L12 Pd₃Sn (Pm3̄m, No. 221), Sc incorporated on the Pd sublattice (Sc_Pd), on 1 of 24 sublattice sites
functional: LDA
calculated gap between filled and empty levels: 0.000 eV

Bi₂PbS₄ (R3̄m, No. 166), neutral native Bi interstitial (Biᵢ), 28-atom supercell
functional: optB88-vdW
calculated gap between filled and empty levels: 0.000 eV

Ga₂In₂P₃Sb (P3m1, No. 156)
functional: r2SCAN+SOC
remark: doubtful
calculated gap between filled and empty levels: 0.000 eV

Bi3Te2S (P-3m1)
functional: WC
calculated gap between filled and empty levels: 0.000 eV

Cu₂SSe₃SiZn (P1, No. 1), neutral Se-site vacancy (V_Se) (site 1 of 2), 40-atom supercell
functional: GW (G0W0@r2SCAN)
calculated gap between filled and empty levels: 0.890 eV

FrInO₂ (I4̄2d, No. 122), neutral In-site vacancy (V_In), 32-atom supercell
functional: HSE06
calculated gap between filled and empty levels: 0.000 eV
net spin moment of the cell: 3 μB
largest spin moment on one atom: 0.590 μB

AlAu₂Hf₃ (Fd3̄m, No. 227), Cd incorporated on the Au sublattice (Cd_Au), on 1 of 8 sublattice sites
functional: r2SCAN+D3(BJ)
calculated gap between filled and empty levels: 0.000 eV

Cd₂Pb₃S₅ (C2/m, No. 12), neutral S-site vacancy (V_S) (site 2 of 3), 30-atom supercell
functional: TPSSh
calculated gap between filled and empty levels: 0.749 eV